Computed values

1. gas-phase reaction Ag(hfac)(NMe3) → Ag(hfac) + NMe3, hfac: hexafluoroacetylacetonato: ωB97M(2)//PBE0-D3(BJ) (remark: not checked against measurements) ΔH_diss(298 K) of the bond 120.0 kJ/mol
2. clean Cu(111), tetrakis(dimethylamido)hafnium adsorbed on a full inhibitor layer of (dimethylamino)dimethyl(octyl)silane (bound by SiMe2(nOct)(NMe2) → SiC12H28N* + ½ H2; 1.3 per nm²), cell footprint 1.48 nm², gas pressure set to 10 Pa: transition-state theory on optB88-vdW//r²SCAN+rVV10 (remark: not checked against measurements; with estimated vibrations) log10 of the equilibrium fractional coverage by the intact molecule at 250 °C, ignoring reactions -6.5